Calculations on amorphous Si63Al32Ca5 oxide with r2SCAN with HSE06's shift (remark: a learned potential made the glass) yield a calculated Tauc gap of 6.645 eV and a refractive index at 633 nm of 1.507.
Calculations on amorphous Al$_{17.2}$Si$_{11.2}$P$_{6.7}$O$_{64.9}$ with r2SCAN with HSE06's shift (remark: a learned potential made the glass) yield a calculated Tauc gap of 6.756 eV and a refractive index at 633 nm of 1.537.
Calculations on amorphous Ti$_{12.9}$Hf$_{12.6}$Al$_{9.4}$O$_{65.1}$ with r2SCAN with HSE06's shift (remark: a learned potential made the glass) yield a calculated Tauc gap of 4.173 eV and a refractive index at 633 nm of 2.107.
With r2SCAN with HSE06's shift, we obtain for amorphous GeSbSe (atomic ratio Ge:Sb:Se = 14:40:46) (remark: a learned potential made the glass; this method failed a lab check: Tauc gap, between like materials) a calculated Tauc gap of 0.803 eV.
Calculations on amorphous Al–Hf–Mg–O–N (21.4 at.% Al, 13.2 at.% Hf, 4.3 at.% Mg, 58.1 at.% O and 3.1 at.% N) with r2SCAN with HSE06's shift (remark: a learned potential made the glass) yield a calculated Tauc gap of 5.282 eV and a refractive index at 633 nm of 1.881.
Calculations on amorphous Zr$_{28.8}$Ba$_{6.8}$O$_{64.4}$ with r2SCAN with HSE06's shift (remark: a learned potential made the glass) yield a calculated Tauc gap of 5.171 eV and a refractive index at 633 nm of 2.104.
With r2SCAN with HSE06's shift, we obtain for amorphous Hf$_{23.3}$Al$_{7.1}$La$_{4.9}$O$_{64.7}$ (remark: a learned potential made the glass) a calculated Tauc gap of 5.691 eV and a refractive index at 633 nm of 2.017.
With r2SCAN with HSE06's shift, we obtain for amorphous Ta$_{20.9}$Ga$_{5.2}$Ge$_{4.6}$O$_{69.3}$ (remark: a learned potential made the glass) a calculated Tauc gap of 4.730 eV and a refractive index at 633 nm of 1.994.
Calculations on amorphous Al–Si–O–N (32.1 at.% Al, 10.1 at.% Si, 36.4 at.% O and 21.4 at.% N) with r2SCAN with HSE06's shift (remark: a learned potential made the glass) yield a calculated Tauc gap of 4.848 eV and a refractive index at 633 nm of 1.815.
With r2SCAN with HSE06's shift, we obtain for amorphous Si$_{26.2}$B$_{4.1}$Zr$_{3.7}$O$_{66}$ (remark: a learned potential made the glass) a calculated Tauc gap of 6.036 eV and a refractive index at 633 nm of 1.545.
With r2SCAN with HSE06's shift, we obtain for amorphous Ta$_{24.6}$Ge$_{4.7}$O$_{70.8}$ (remark: a learned potential made the glass) a calculated Tauc gap of 4.687 eV and a refractive index at 633 nm of 2.027.
Calculations on amorphous Si–B–O–N (21.5 at.% Si, 16.2 at.% B, 52.3 at.% O and 10 at.% N) with r2SCAN with HSE06's shift (remark: a learned potential made the glass) yield a calculated Tauc gap of 6.074 eV and a refractive index at 633 nm of 1.544.
Calculations on amorphous GeTeSe (atomic ratio Ge:Te:Se = 28:56:16) with r2SCAN with HSE06's shift (remark: a learned potential made the glass; this method failed a lab check: Tauc gap, between like materials) yield a calculated Tauc gap of 0.734 eV.
With r2SCAN with HSE06's shift, we obtain for amorphous Ta54Hf25Ti6Te15 oxide (remark: a learned potential made the glass) a calculated Tauc gap of 4.256 eV and a refractive index at 633 nm of 2.096.
Calculations on amorphous Hf62Zr38 oxide with r2SCAN with HSE06's shift (remark: a learned potential made the glass) yield a calculated Tauc gap of 5.202 eV and a refractive index at 633 nm of 2.118.
Calculations on amorphous Hf–Zr–O–N (31 at.% Hf, 7.3 at.% Zr, 32.1 at.% O and 29.6 at.% N) with r2SCAN with HSE06's shift (remark: a learned potential made the glass) yield a calculated Tauc gap of 3.086 eV and a refractive index at 633 nm of 2.513.